First-principles data

- reaction of SiHCl<sub>3</sub> with PH<sub>3</sub> to form PH<sub>2</sub>SiHCl<sub>2</sub> and HCl in the gas phase: transition-state theory with Eckart tunneling on r2SCAN-D4//ωB97X-D3(BJ) (remark: the same calculation in ωB97M-V missed its lab check on rates) log10 of the rate constant in cm³ molecule⁻¹ s⁻¹ (100 °C, high-pressure limit) -33.2, log10 of the rate constant in cm³ molecule⁻¹ s⁻¹ (200 °C, high-pressure limit) -28.9, log10 of the rate constant in cm³ molecule⁻¹ s⁻¹ (300 °C, high-pressure limit) -26.1, log10 of the rate constant in cm³ molecule⁻¹ s⁻¹ (400 °C, high-pressure limit) -24.1
- amorphous InGaO_x (In/Ga = 2/1), O atom (neighbours In at 2.05 Å (which has 6 O), In at 2.12 Å (6 O), In at 2.17 Å (6 O), In at 2.65 Å (5 O); 2.75 Å from the defect) at an O vacancy (charge 0; the missing O was bonded to 2 In and 1 Ga; nearest metals In at 1.6 Å, Ga at 1.7 Å, In at 2.6 Å, In at 3.3 Å and In at 3.6 Å): LAK with a full core hole on r2SCAN geometries (remark: such values missed their lab check; a learned potential made the glass) shift of the onset of the O K-edge absorption (relative to the same atom without the defect) -0.40 eV, shift of the centroid of the O K-edge absorption (relative to the same atom without the defect) -0.01 eV
- Al(acac)(CH<sub>3</sub>) on the Rh(100) surface, acac: acetylacetonate: RPBE//rev-vdW-DF2 (remark: the same calculation in rev-vdW-DF2 missed its lab check) formation energy (against Al(s), CH4(g), H2O(g) and H2(g)) 4.54 eV
- gaseous Pt(CO)3(SMe2)⁺, doublet, cation of: tricarbonyl(dimethyl sulfide)platinum: ωB97X-D3(BJ) largest C-Pt-S angle 150 degrees
- amorphous In-Ga oxide (In:Ga = 1:5), O atom (bonded to 3 Ga; 2.43 Å from the defect) at an O vacancy holding one H (charge -1; as H on metal; the missing O was bonded to 3 Ga; nearest metals Ga at 1.8 Å, Ga at 1.8 Å, Ga at 2.6 Å, Ga at 3.4 Å and Ga at 3.5 Å): HSE06 on r2SCAN geometries (remark: such values missed their lab check; a learned potential made the glass; metals trap two of the electrons, and in HSE06 such forms are almost never as stable as charge +1; includes a lasting rearrangement of the glass; the sign means little, as η is near 1) quadrupole coupling C_Q of ¹⁷O 3.61 MHz
- zinc-blende GaP (space group F-43m), O on P's site next to Si on Ga's site, charge -1, spin 1/2, about C1 symmetry, nucleus: Ga with 4 P at 2.37 to 2.39 Å, 7.09 Å from the atom with the most spin: HSE06 (remark: this charge is never the stable one; the isotropic part lacks core polarization) isotropic ⁶⁹Ga hyperfine coupling a 224 MHz, axial ⁶⁹Ga hyperfine coupling b (A∥ = a + 2b) 6.79 MHz
- initially clean Cu(111) surface with O at a coverage of 6.1 × 10¹⁴ cm⁻², recoil ejection of CuO from the surface, kick along the outward normal to the group CuO as a whole with ligands that it shared with its neighbours, which has 9 Cu-Cu and 2 O-Cu bonds to the surface and whose Cu lies 1.13 Å below the highest atom, 0.66 nm² cell at 0 K: r2SCAN molecular dynamics (remark: this method missed its lab check on differences between elements' cohesive energies; a weaker kick sends it skimming sideways, and might free it in the end; the threshold for a recoil of one of its atoms alone could be quite different) threshold recoil energy 7.61 eV, ratio of the threshold recoil energy to the frozen-atom removal energy 1.27
- hydroxylated (0001) slab of hexagonal La<sub>2</sub>O<sub>3</sub> (OH coverage: 10.0 nm⁻²), Cl atom (bonded to Hf; accepting an H bond from O) of intact adsorbed HfCl4, coverage 0.83 per nm²: r2SCAN on r2SCAN+rVV10 geometries (remark: one of several forms of this termination; the surface is metastable, as it has a lower form; a bond of the surface opens; a little less sure, as it converged slowly) Bader charge of Cl (with the core hole, counting its charge) 0.06 e, adsorbate's gain of Bader electrons with the core hole (which overstates the charge transfer) 0.20
- IrCp(CO)2 adsorbed on Ir(211) precovered with 7.7 NH per nm², 1.82 nm² cell: RPBE//rev-vdW-DF2 (remark: the same calculation in rev-vdW-DF2 missed its lab check on clean surfaces; an adsorbate's ring lies on the surface, and has nearly left its metal; a pose with a barely broken bond is lower; an adsorbed state may be short-lived; it may split as it lands) change in adsorption energy from the clean surface (positive if weaker) 2.46 eV
- amorphous Al2O3 with 7.2 OH per nm², N atom (bonded to 2 C and Ta; one of 3 alike) of intact adsorbed Ta(NtBu)(NEt2)3, coverage 0.45 per nm²: PBEsol ΔSCF on r2SCAN+rVV10 geometries (remark: its lab check passed, but had no case like this; one small patch, and a learned potential made the glass; the surface is metastable, as it has a lower form; at best metastable, as a reacted form is lower) core-level N 1s binding energy (from the vacuum level of the adsorbate-free surface, calibrated to one measured line) 402.34 eV
- wurtzite GaN, Cd substituting for Ga, charge 0, spin 1/2, about Cs symmetry, nucleus: Ga with 4 N at 1.91 to 1.95 Å, 4.77 Å from the atom with the most spin, mean of 2 alike: PBEsol on HSE06 geometries (remark: the isotropic part lacks core polarization) isotropic ⁶⁹Ga hyperfine coupling a -10.5 MHz, axial ⁶⁹Ga hyperfine coupling b (A∥ = a + 2b) 0.80 MHz
- low quartz (SiO<sub>2</sub>), complex formed by Hf substituting for Si and the Cu interstitial, charge 0, spin 1/2, about C1 symmetry, nucleus: Cu with 2 O at 2.14 to 2.17 Å and 1 Hf at 2.61 Å, part of the defect and with the most spin: PBEsol on HSE06 geometries (remark: this charge is never the stable one) net spin on the atom (in its Voronoi cell) 0.430 electrons
- Ge(100)-(2×1), with one SH and one H on each dimer, and every SH on the same side of the row, band of the torsion of CH3 bonded to N (mixed with the skeletal bend at Hf bonded to three N and S; 2 modes per cell) at the reacting site after the step S-H* + Hf(NMe2)4 → S-Hf(NMe2)3* + HNMe2, 1.3 nm² cell: r2SCAN+rVV10 (remark: the product may have lower forms) share of the named motion in the band 43 %
- a-InGaZnO (In:Ga:Zn = 3:1:1), O atom (bonded to 2 In, 1 Ga and 1 Zn at 1.92 to 2.21 Å), defect-free, quenched sample 6: r2SCAN with semicore states (remark: such values missed their lab check; a learned potential made the glass) quadrupole coupling C_Q of ¹⁷O 1.77 MHz
- Ru (space group P6<sub>3</sub>/mmc, No. 194), cleavage along a (0001) plane doped with Cu at Ru sites, 5.26 Cu per nm² or 1 per 3 primitive cells of the plane, neutral cell, cut between atomic planes 2.13 Å apart: PBEsol on rescaled r2SCAN geometries (remark: not checked against measurements) change in the rigid work of separation per Cu atom (from the pure crystal's) -0.96 eV, peak traction (in rigid separation, estimated at r2SCAN's peak opening) 38.0 GPa, relative change in the peak traction (from the pure crystal's, estimated at r2SCAN's peak opening) -9.7 %
- fluorinated monoclinic HfO<sub>2</sub>(-111) surface at a F coverage of 18.3 nm⁻², reaction Hf* + 4 F* + 3 HCOOH(g) → Hf vacancy + HfF(HCOO)3(g) + 3 HF(g) at a top Hf atom (originally bonded to 6 F; already out on the surface, 6.3 Å from its lattice site), in a rebuilt form of the surface, 1.31 nm² cell: r2SCAN+rVV10 (remark: this method missed its lab check on which materials etch; the surface has many rebuilt forms, and lower ones may exist; the surface is metastable, as it has a lower form) overall reaction energy per atom removed 2.97 eV